| Compound | Space group | Functional | Remark | Result |
|---|---|---|---|---|
| WCoPt2 | Cmcm | LAK | doubtful: it includes the strain energy of another functional's geometry | WCo3–WPt3 mixing energy (P63/mmc endmembers as reference) -119.5 meV/atom |
| Ta2NbFe8Ga | P3m1 | DFT (PBEsol) | doubtful | a-axis lattice constant 4.681 Å; c 7.734 Å |